Simulation summary

HgMgSi2P4 in No. 82, for T = 300 K / r2SCAN meta-GGA / lattice thermal conductivity κ_L: 7.2 W/(m K) / lattice thermal conductivity κ_l in the absence of isotopic disorder: 7.3 W/(m K) / κ_lat (grain size 100 nm): 3.3 W/(m K) / thermal diffusivity due to phonons: 4.3 mm²/s / C_V/V: 1.66 MJ/(m³ K) / anharmonic phonon line width in % of frequency (heat-capacity-weighted average): 1.2
ZnCoO3 in C2/c, at 600 K / r²SCAN+U / lattice thermal conductivity κ_L: 5.0 W/(m K) / lattice thermal conductivity κ_l in the absence of isotopic disorder: 5.0 W/(m K) / κ_lat (grain size 100 nm): 3.4 W/(m K) / thermal diffusivity due to phonons: 1.3 mm²/s / C_V/V: 3.79 MJ/(m³ K) / anharmonic phonon line width in % of frequency (heat-capacity-weighted average): 2.9